First-principles data

[vdW-DF] As2 Cu1 Lu1 (space group P4/nmm), (100) surface, 5.7 Å film (remark: doubtful): workfunction = 4.46 eV
[GGA-PBEsol] In4 Pd1 Sr1 (space group P21/m), (100) surface, 13.2 Å film: workfunction = 3.53 eV